## amorphous InGaZnO4, O atom (bonded to 1 In and 3 Zn; 3.15 Å from the defect) at interstitial H (charge -1; as H on metal; nearest metals Zn at 1.7 Å, Zn at 1.7 Å, Ga at 2.8 Å, Zn at 3.4 Å and Ga at 3.5 Å)
DFT-r2SCAN results
remark: such values missed their lab check; a learned potential made the glass; usually not the lowest form at this charge; includes a lasting rearrangement of the glass
quadrupole coupling C_Q of ¹⁷O: -2.77 MHz
field-gradient asymmetry η: 0.61